{"formula": "wurtzite GaN", "sg": "P63mc", "case": "Nb on Ga's site, charge +1, 1 unpaired electron", "xc": "DFT (PBEsol)", "remark": "from a small supercell, whose images affect the defect strongly; sensitive to a small gap between the defect's levels", "on-site force constant of Nb along the softest direction [eV/Å²]": 15.9, "intermediate principal on-site spring constant k_mid of niobium [eV/Å²]": 18.0, "maximum principal value of the onsite force-constant tensor Φii of the niobium atom [eV/Å²]": 31.4}